Computed values

CsNaSrCl4 (P21/m); r²SCAN+rVV10; enthalpy of formation: -2.46 eV/atom
yttrium iridium telluride Y7Ir2Te2 (Imm2); r²SCAN; ω_p: 1.37 eV; square root of the mean-square Fermi velocity: 1.82 ×10⁵ m/s; ρ_0λ product: 52.3 ×10⁻¹⁶ Ω m²; lowest free-carrier plasma energy: 0.81 eV; max. plasma freq.: 1.96 eV; electrical resistivity times electron mean free path (ρ·λ) for transport along the best axis: 28.3 ×10⁻¹⁶ Ω m²